Calculated properties

| Formula | Symmetry | Method | Result |
|---|---|---|---|
| cubic Ru₇Lu₄Ge₆ | Im3̄m | r²SCAN | calculated band-gap energy 0.00 eV |
| teepleite (Na₂BO₄H₄Cl) | - | r2SCAN+rVV10 | modulus of elasticity in shear 24 GPa; elastic modulus (E) 60 GPa |
| monoclinic AlGe₃C₃N(010) surface | Pm | r²SCAN | surface energy γ 2.49 J/m² |
| La2ZnIrO6 | P21/c | r²SCAN | ρ_calc 8.32 g/cc; decomposition energy ΔEd (compound minus competing phases) 12 meV atom⁻¹; E_coh 5.83 eV/atom |